tetragonal Pd₃Bi₂AlI₂ in I4̄m2, under an applied pressure of 4.5 GPa by r2SCAN+rVV10 => density of states N(E) averaged over approximately E_F ± 0.2 eV 0.310 states/eV per atom
monoclinic CoAgAlAs in Pm, (001) biaxial strain, ε = -0.75% by GGA-PBE => density of states N(E) averaged over approximately E_F ± 0.2 eV 0.568 states/eV per atom, E_strained − E_unstrained 0.620 meV atom⁻¹, average of the two in-plane principal stresses (tension taken as positive) -0.962 GPa